First-principles data

Task: estimate the DFT (r2SCAN) result for neutral antisite indium on the gallium sublattice (site 1 of 2) in monoclinic As₅Ga₂In₄P [Pm, #6] (24-atom simulation cell, with respect to the elemental phases).
Answer: formation energy 0.13 eV

Q: What does hybrid DFT (HSE06) give for the (010) surface plane of orthorhombic Br₃KTl₂ [Immm, #71] (9.8 Å thick)?
A: The mean distance to the nearest neighbour is 3.288 Å, the distance between the film's outermost nuclei is 6.651 Å and the shortest distance between two atoms is 3.241 Å.

Task: estimate the DFT (LDA) result for monoclinic In₂MnS₆Zr₂ [C2/m, #12] (remark: not the ground state).
Answer: calculated gap between filled and empty levels 0.163 eV

Q: What does DFT (r2SCAN) give for the (112̄0) surface plane of trigonal CdPb₂Te₃ [P3̄m1, #164] (11.1 Å thick)?
A: The surface energy is 0.30 J/m2.

Q: What does DFT (r2SCAN) give for a substitutional nitrogen impurity at the germanium site (site 2 of 2) in rhombohedral Ge₂Si₉Sn [R3, #146] (site fraction 1/8)?
A: The net spin moment of the cell is 1 μB and the largest spin moment on one atom is 0.265 μB.

Q: What does B3LYP give for a substitutional cerium impurity at the tungsten site in tetragonal tungsten(VI) oxide [P4/ncc, #130] (Ce doping level: 25%) (remark: doubtful)?
A: The net spin moment of the cell is 2 μB.

Q: What does HSE03 give for a substitutional beryllium impurity at the nickel site in awaruite (FeNi₃) (site fraction 1/24) (remark: doubtful)?
A: The net spin moment of the cell is 46.5 μB.

Q: What does DFT (r2SCAN) give for the (010) surface plane of monoclinic Au₅Sc [C2/m, #12] (8.1 Å thick) (remark: doubtful: it includes the strain energy of another functional's geometry)?
A: The surface energy is 1.19 J/m2.

Q: What does rSCAN give for the (112̄0) surface plane of trigonal NaRhS₂ [P3̄m1, #164] (3.6 Å thick) (remark: doubtful)?
A: The work function is 5.12 eV.

Q: What does PBEsol+DMFT give for orthorhombic Ag₂Al₆Co₆Cu [Fmmm, #69]?
A: The largest lasting moment of a d shell in the paramagnet is 0.561 μB, the largest instantaneous moment of a d shell is 1.462 μB and the mass enhancement of the quasiparticles is 2.042.

Task: estimate the optB88-vdW result for cubic NiRh₂S₄ [Fd3̄m, #227].
Answer: formation energy -0.69 eV/atom

Task: estimate the r2SCAN+rVV10 result for the (001) surface plane of orthorhombic Al₂NiSc [Cmcm, #63] (6.6 Å thick).
Answer: density of states within about 0.2 eV of the Fermi level 0.700 states/eV per atom

Task: estimate the DFT (LDA) result for trigonal GeInTe₃ [P3̄1m, #162].
Answer: elastic constant C44 9.67 GPa and Poisson's ratio (Hill average) 0.267

Q: What does HSEsol+SOC give for the (100) surface of BiSO [I4/mmm] (7.8 Å film)?
A: The electron affinity is 3.65 eV.

Q: What does rev-vdW-DF2 give for cubic Co₃Ni [Pm3̄m, #221] (remark: doubtful)?
A: The mean Fermi velocity is 2.885 10⁵ m/s.

Q: What does DFT-PBEsol give for the (100) surface plane of tetragonal AlSc₂Si₂ [P4/mbm, #127] (9.8 Å thick) (remark: doubtful)?
A: The density of states within about 0.2 eV of the Fermi level is 0.642 states/eV per atom.

Q: What does hybrid DFT (HSE06) give for the (10-10) surface of CaCuSn [P-62m] (6.4 Å film)?
A: The density of states within about 0.2 eV of the Fermi level is 0.512 states/eV per atom.

Q: What does MACE-MPA-0 (machine-learned potential) give for FeNiB2 [P21/m]?
A: The volume is 7.9 Å³/atom.

Q: What does DFT (LDA) give for a (100)-oriented slab of Al₃Ti₂ (~8 Å thick ({110} of the parent cubic lattice), outermost Al replaced by Si)?
A: The density of states within about 0.2 eV of the Fermi level is 0.877 states/eV per atom.

Q: What does DFT (r2SCAN) give for monoclinic Ir₂Ni₈Zn [C2/m, #12]?
A: The density of states within about 0.4 eV of the Fermi level is 1.436 states/eV per atom.

Task: estimate the DFT (r2SCAN) result for the (100) surface plane of monoclinic C₅Ta₂Zr₃ [C2/m, #12] (14.0 Å thick).
Answer: density of states within about 0.2 eV of the Fermi level 0.378 states/eV per atom

Task: estimate the DFT (r2SCAN) result for the (101̄1) surface plane of rhombohedral Co₂Cu₂Ni [R3̄m, #166] (8.5 Å thick).
Answer: mean distance to the nearest neighbour 2.427 Å, distance between the film's outermost nuclei 7.689 Å and shortest distance between two atoms 2.366 Å

Q: What does BEEF-vdW give for the (112̄0) surface plane of rhombohedral Ba₂NiRh [R3m, #160] (4.2 Å thick)?
A: The density of states within about 0.2 eV of the Fermi level is 1.034 states/eV per atom, the spin polarisation near the Fermi level is -47.64 % and the largest spin moment on one atom is 0.433 μB.

Task: estimate the DFT-PBEsol result for tetragonal FeNiZn₂ [P4/mmm, #123].
Answer: elastic constant C12 72.31 GPa, elastic constant C13 140.4 GPa, elastic constant C33 197.9 GPa, elastic constant C44 113.9 GPa, largest spin moment on one atom 2.338 μB and Poisson's ratio (Hill average) 0.311